Sn on Ga's site with added H near the interface of amorphous Al2O3 on β-Ga2O3(-201), 0.5 Å deep, β-Ga2O3 side of interface 1 by r²SCAN (remark: one site in one model; includes a wider rearrangement of the stack; the same calculation in HSE06 missed its lab check) → (+2/0) charge transition level above the VBM of β-Ga2O3 2.39 eV
H_i near the interface between amorphous SiO2 and β-Ga2O3(-201), 5.2 Å into the β-Ga2O3 from interface 2, bonded to 1 O at charge +1, bonded to 2 Ga at charge -1 by HISS (remark: one site in one model; a metastable level in HSE06; the H stays a proton, with its electrons on the stack's own atoms; the same calculation in HSE06 missed its lab check) → (0/-1) charge transition level above the VBM of β-Ga2O3 3.75 eV